Simulation summary

At the r²SCAN+rVV10 level, Sr-doped tetragonal (P42/nmc) Hf0.5Zr0.5O2 with Sr on 3.12% of cation sites and compensating vacancies on 1.56% of O sites (on a (001) polar-phase template at -1% epitaxial strain, in its own energetically favored orientation, one Zr16Hf15SrO63 quasirandom configuration) shows an average QTAIM atomic charge of Zr of 2.69 e. According to r²SCAN+rVV10, ZrO2, tetragonal, S.G. P42/nmc, cation sites 3.12% Sr and 3.12% W (zero stress, one Zr30SrWO64 special quasirandom structure (SQS)) has an average QTAIM atomic charge of Zr of 2.69 e.